DFT results

GaAs (F-43m) with Zn on 3.12% of the Ga sites (6.9×10²⁰ cm⁻³) (periodic array of neutral dopants, at the undoped r2SCAN lattice, no spin-orbit coupling) was studied in TASK on r²SCAN geometries (remark: not checked against measurements), where its Fermi level depth below the valence band maximum (undoped host, rigid-band approximation, same hole concentration) equals 0.236 eV and its N(EF) of the undoped host with rigid bands at the same hole concentration equals 4.6e+21 per eV per cm³.
3C-SiC (F-43m) containing 1.8×10²¹ cm⁻³ of substitutional Al_Si (3.7% of the Si sublattice) (periodic dopants in charge state q = 0, undoped lattice parameters from r2SCAN, w/o SOC) was studied in DFT (r2SCAN) (remark: not checked against measurements), where its EV − EF equals 0.169 eV and its Fermi level position below the conduction band minimum equals 1.844 eV.
InP (F-43m) with Be on 6.25% of the In sites (1.2×10²¹ cm⁻³) (periodic array of neutral dopants, at the undoped r2SCAN+rVV10 lattice, no spin-orbit coupling) was studied in HSE06 on r²SCAN geometries (remark: not checked against measurements), where its EV − EF equals 0.279 eV and its Fermi level position below the conduction band minimum equals 1.655 eV.
Within HSE06 on r²SCAN geometries, Si3Ge:Ga (P-4m2, [Ga] = 7.5×10²⁰ cm⁻³, 2.08% of Si sites) (ordered alloy, periodic array of neutral dopants, site beside 2 Si and 2 Ge, at the undoped r2SCAN lattice, site symmetry mm2, no spin-orbit coupling) (remark: not checked against measurements; another form is close in energy, and other methods may prefer it) is found to have a Fermi level depth below the valence band maximum (undoped host, rigid-band approximation, same hole concentration) of 0.277 eV and a N(EF) of the undoped host with rigid bands at the same hole concentration of 4.4e+21 per eV per cm³.
gallium-doped silicon (Fd-3m) with a substitutional dopant concentration of 2.3×10²⁰ cm⁻³ (0.463 at.%) (periodic dopants in charge state q = 0, undoped lattice parameters from r2SCAN, w/o SOC) was studied in DFT (r2SCAN) (remark: not checked against measurements), where its EV − EF equals 0.111 eV and its Fermi level position below the conduction band minimum equals 0.855 eV.
2H-MoS2 (P63/mmc) with Nb on 4.17% of the Mo sites (7.7×10²⁰ cm⁻³) (bulk layered crystal, periodic array of neutral dopants, at the undoped r2SCAN+rVV10 lattice, no spin-orbit coupling) was studied in HSE06 on r²SCAN+rVV10 geometries (remark: not checked against measurements), where its EV − EF equals 0.397 eV and its Fermi level position below the conduction band minimum equals 1.779 eV.
heavily cadmium-doped GaAs (F-43m, 1.4×10²¹ dopant atoms/cm³ on 6.25% of the gallium sites) (periodic dopants in charge state q = 0, undoped lattice parameters from r2SCAN, w/o SOC) was studied in HSE06 on r²SCAN geometries (remark: not checked against measurements), where its EV − EF equals 0.318 eV and its Fermi level position below the conduction band minimum equals 1.561 eV.
Within DFT (r2SCAN), GaN (P63mc) with Mg on 2.78% of the Ga sites (1.2×10²¹ cm⁻³) (periodic array of neutral dopants, at the undoped r2SCAN lattice, no spin-orbit coupling) (remark: not checked against measurements) is found to have a Fermi level depth below the valence band maximum (undoped host, rigid-band approximation, same hole concentration) of 0.160 eV and a N(EF) of the undoped host with rigid bands at the same hole concentration of 1.2e+22 per eV per cm³.
boron-doped germanium (Fd-3m) with a substitutional dopant concentration of 6.8×10²⁰ cm⁻³ (1.56 at.%) (neutral dopants arranged periodically, fixed undoped r2SCAN cell, without spin-orbit interaction, Ec evaluated at L) was studied in DFT (r2SCAN) (remark: not checked against measurements), where its Fermi level position below the valence band maximum of the undoped host at the same hole concentration with a jellium background equals 0.327 eV.
Within HSE06 on r²SCAN geometries, 4H-SiC (P63mc) with a substitutional Al concentration of 3.0×10²¹/cm³ (6.25% of Si lattice sites) (periodically repeated neutral dopants, h site coordinated by 4 C, r2SCAN lattice constants of the pristine host, site symmetry 3m, no SOC) (remark: not checked against measurements; another form is close in energy, and other methods may prefer it) is found to have a Fermi level depth below the valence band maximum (undoped host, rigid-band approximation, same hole concentration) of 0.347 eV and a N(EF) of the undoped host with rigid bands at the same hole concentration of 1.4e+22 per eV per cm³.
InP (F-43m) with C replacing 1.56% of the P atoms (3.1×10²⁰ cm⁻³) (non-SOC calculation, ordered array of charge-neutral dopants, undoped r2SCAN+rVV10 cell parameters) was studied in LAK on r²SCAN geometries (remark: not checked against measurements), where its Fermi level position below the valence band maximum of the undoped host at the same hole concentration with a jellium background equals 0.105 eV.
Within HSE06 on r²SCAN geometries, heavily germanium-doped InP (F-43m, 1.2×10²¹ dopant atoms/cm³ on 6.25% of the phosphorus sites) (non-SOC calculation, ordered array of charge-neutral dopants, undoped r2SCAN+rVV10 cell parameters) (remark: not checked against measurements) is found to have a Fermi level position below the valence band maximum of the undoped host at the same hole concentration with a jellium background of 0.289 eV.